According to DFT-r2SCAN, a Zn atom (bonded to 4 O; 3.76 Å from the defect) at an O vacancy (charge 0; the missing O was bonded to 2 Ga and 1 Zn; nearest metals Ga at 1.3 Å, Zn at 1.9 Å, Ga at 2.5 Å, Ga at 3.1 Å and Zn at 3.4 Å) in non-crystalline InGaZnO4 (remark: not checked against measurements; a learned potential made the glass; with the core hole its sign may differ) has a Zn 1s binding energy shift without final-state effects, relative to the Zn average in the defect-free film of 0.31 eV and a change in the atom's initial-state Zn 1s binding energy on introducing the defect of 0.14 eV.